Calculated properties

Task: estimate the HSE06-D3(BJ)//r²SCAN+rVV10 result for the reaction O-Zr(C5H5)(NMe2)2* + H2O → O-Zr(C5H5)(NMe2)(OH)* + HNMe2 (co-reactant's ligand exchange; following O-H* + ZrCp(NMe2)3 → O-Zr(C5H5)(NMe2)2* + HNMe2; the grafted Zr is bonded to one O of the surface; one surface proton has also moved) on OH-covered a-Ta2O5 with 4.7 OH nm⁻² (cell cross-section 1.27 nm² parallel to the surface) (remark: not checked against measurements; one patch of a glass that a learned potential made; other bonds change too; the starting surface has a lower form).
Answer: reaction energy from separated reactants to separated products -1.62 eV, E_rxn with the gaseous product still adsorbed, relative to the separated reactants -2.34 eV and desorption energy of the volatile product 0.73 eV

Task: estimate the r2SCAN result for Si on C's site in HfC (Fm-3m) (remark: not checked against measurements).
Answer: heat of solution of silicon (references: bulk Si, diamond-phase carbon) 3.41 eV

Task: estimate the HSE06 ΔSCF on r²SCAN+rVV10 geometries result for a surface Ti atom (bonded to 5 O, and to F of the adsorbate; 1.6 Å below the adsorbate-free surface's top heavy atom) beside reacted HF (split into F (on Ti) and H (on O)) on hydroxylated anatase TiO2(001) at a terminal OH coverage of 4.7 nm⁻² (adsorption density 0.78 nm⁻²) (remark: its lab check passed, but had no case like this; the real surface's full reconstruction is left out; other products may be lower; less sure for a transition metal in a compound).
Answer: Ti 2p3/2 binding energy shift relative to the substrate peak 0.26 eV

Q: What does harmonic transition-state theory on r²SCAN+rVV10//rev-vdW-DF2 give for the reaction SiH2Cl2* → SiHCl2* + H* on Si-terminated NiSi2(111) precovered with 5.2 CH2CHCH2 per nm² (1.15 nm² cell) (remark: the same calculation in rev-vdW-DF2 missed its lab check on clean surfaces' barriers; the layer has a lower arrangement that the search missed; the barrier may be too high, as the path starts above the reactants' lowest state; the surface itself rearranges; the layer rearranges into a higher form than its reference, and a lower one may exist; the search may have missed a lower arrangement of the layer)?
A: The log10 γ (reaction probability per gas-phase collision with the surface, no blocking by the layer, 300 °C) is -15.7.

Task: estimate the PBEsol ΔSCF on r²SCAN+rVV10 geometries result for a Ge atom (bonded to 2 Cl, and to 3 Cu of the surface) of intact adsorbed GeCl2 on bare Cu(111) surface (adsorption density 1.14 nm⁻²) (remark: its lab check passed, but had no case like this; a 3p hole stands in for the 3d one; at best metastable, as a reacted form is lower).
Answer: Ge 3d5/2 core-level binding energy relative to EF (calibrated against one experimental peak) 29.81 eV

Q: What does r²SCAN with HSE06 band edges give for a Br-for-O substitution (Br_O) in Dy2O3 (dysprosium oxide) (No. 206) (remark: a further charge may be stable; this method missed its lab check)?
A: The upper limit of the stable charge-state range is 1 e and the lowest thermodynamically stable charge state is 0.00 e.

Q: What does a mean-field microkinetic model on r²SCAN+rVV10//rev-vdW-DF2 (worse than guessing on published processes) give for thermal ALD of CuAl2 on Al/Cu-terminated θ-CuAl2(101) from [Cu(iPr-amd)]2, then Al(CH3)3, then H2 (doses: 10 Pa for 2 s then 100 Pa for 10 s then 100 Pa for 10 s, with 5 s purges, iPr-amd: N,N'-diisopropylacetamidinate) (remark: this model missed its lab check; growth from the precursor alone may be false; the precursor already loosens a ligand as it lands; the model has no sink for the precursor's carbon, so any that stays limits growth; saturation is unsure, as dense layers rebuild the surface; unlimited, CVD-like growth from an endless supply of gas, off the film's composition, with solid C favoured; the amount may depend on the film's assumed reach; the co-reactant alone keeps depositing its own metal)?
A: The net Al atom uptake per ALD cycle at 300 °C is 76 atoms/nm² and the net Cu atom uptake per ALD cycle at 300 °C is 150 atoms/nm².

Q: What does binary-encounter-Bethe (BEB) theory on Hartree-Fock orbitals with an ωB97M-V threshold give for gaseous ZnH(SMe) (name: hydrido(methanethiolato)zinc) (remark: this method missed its lab check)?
A: The peak electron-impact total ionization cross section (TICS) is 9.97 Å².